DFT results

TiCr2Ge6 (C222)
functional: PBE
net moment: 0.2 μB per atom

CuCr$_{4}$AlTe$_{8}$ (F$\bar{4}$3m), ε_[110] = +1.2%, uniaxial
functional: PBE
net moment: 0.9 μB per atom